DFT results

Crystal	Space group	Method	Result
triclinic Ca₂ZrTiGe₂O₁₀	#2	DFT-HSE06	calculated band gap 4.99 eV
CaLa2SnO6	R-3	r2SCANh	formation energy -3.10 eV per atom
orthorhombic Hf₄AlC₂	#63	r2SCAN, from the optical spectrum	plasma energy of the free electrons 3.61 eV
rhombohedral Sc₆MoO₁₂	#148	DFT-HSE06	lattice thermal conductivity in HSE06 at 300 K in the best direction 5.45 W/(m K)